crystal, space group, theory, ε_2^inter(3 eV), ε_2^inter(5 eV)
Cr2CoB2, "Immm, #71", r²SCAN, 18, 9.0